Computed values

* clean (0001)-oriented α-Al₂O₃ surface, surface Al atom (bonded to 3 O, and to Br of the adsorbate; 0.4 Å above the adsorbate-free surface's top heavy atom; one of 3 alike) beside intact adsorbed TiBr4, surface coverage 0.73 nm⁻²: r2SCAN on r2SCAN+rVV10 geometries (remark: partly dissociated, with a bond stretched by over 18%) ground-state q_Bader(Al) 2.45 e, Bader charge on core-ionised Al, counting the hole's positive charge 2.79 e, range of initial-state Al 2p3/2 core-level shifts among like atoms (max − min) 0.10 eV